Simulation summary

r²SCAN gives an In atom (bonded to 6 O at 2.07 to 2.48 Å) in amorphous InGaZnO4 of low density (5.53 g/cm³) (defect-free, quenched sample 8) (remark: such values missed their lab check, which had only other elements; a learned potential made the glass) a C_Q (e²qQ/h) of ¹¹⁵In of -311 MHz and a quadrupolar asymmetry parameter η_Q of 0.58.
LAK on r2SCAN geometries gives an In atom (bonded to 6 O at 2.08 to 2.41 Å) in a-InGaZnO (In:Ga:Zn = 2:1:1) (defect-free, quenched sample 2) (remark: such values missed their lab check, which had only other elements; a learned potential made the glass) a C_Q (e²qQ/h) of ¹¹⁵In of -244 MHz.
LAK on r2SCAN geometries predicts that an In atom (bonded to 5 O; 3.34 Å from the defect) at an O vacancy holding one H (charge -1; as H on metal; the missing O was bonded to 1 Ga and 2 Zn; nearest metals Zn at 1.6 Å, Zn at 1.9 Å, Ga at 2.0 Å, Zn at 2.9 Å and Ga at 3.3 Å) in amorphous In-Ga-Zn oxide (In:Ga:Zn = 1:1:2) (remark: such values missed their lab check, which had only other elements; a learned potential made the glass; it may ionize in a larger cell; metals trap two of the electrons, and in HSE06 such forms are almost never as stable as charge +1) has a C_Q (e²qQ/h) of ¹¹⁵In of -299 MHz.
HSE06 on r2SCAN geometries gives an In atom (bonded to 5 O and 1 H; to 6 O without the defect; 2.03 Å from the defect) at interstitial H (charge -1; as H on metal; nearest metals In at 1.9 Å, In at 2.0 Å, In at 2.7 Å, In at 2.9 Å and In at 3.4 Å) in amorphous indium-zinc oxide (5:1 In:Zn) (remark: such values missed their lab check, which had only other elements; a learned potential made the glass; usually not the lowest form at this charge; includes a lasting rearrangement of the glass) a C_Q (e²qQ/h) of ¹¹⁵In of -174 MHz.
r²SCAN predicts that an In atom (bonded to 6 O at 2.10 to 2.31 Å) in a-InGaZnO (In:Ga:Zn = 3:1:2) (defect-free, quenched sample 5) (remark: such values missed their lab check, which had only other elements; a learned potential made the glass) has a C_Q (e²qQ/h) of ¹¹⁵In of 210 MHz and a quadrupolar asymmetry parameter η_Q of 0.28.
HSE06 on r2SCAN geometries gives an In atom (bonded to 6 O at 2.08 to 2.32 Å) in a-InGaZnO (In:Ga:Zn = 4:2:3) (defect-free, quenched sample 2) (remark: such values missed their lab check, which had only other elements; a learned potential made the glass; the sign means little, as η is near 1) a C_Q (e²qQ/h) of ¹¹⁵In of -158 MHz.
HSE06 on r2SCAN geometries gives an In atom (bonded to 5 O; 3.89 Å from the defect) at an O vacancy (charge +2; the missing O was bonded to 3 In and 1 Zn; nearest metals Zn at 2.1 Å, In at 2.2 Å, In at 2.3 Å, In at 2.3 Å and Ga at 3.4 Å) in a-InGaZnO (In:Ga:Zn = 10:1:1) (remark: such values missed their lab check, which had only other elements; a learned potential made the glass) a C_Q (e²qQ/h) of ¹¹⁵In of -334 MHz.
HSE06 on r2SCAN geometries predicts that an In atom (bonded to 5 O; 2.54 Å from the defect) at interstitial H (charge -1; as a hydroxyl; nearest metals Zn at 2.3 Å, In at 2.5 Å, Ga at 2.6 Å, In at 2.8 Å and In at 3.4 Å) in a-InGaZnO (In:Ga:Zn = 3:2:1) (remark: such values missed their lab check, which had only other elements; a learned potential made the glass; it may ionize in a larger cell; metals trap two of the electrons, and in HSE06 such forms are almost never as stable as charge +1) has a C_Q (e²qQ/h) of ¹¹⁵In of -142 MHz.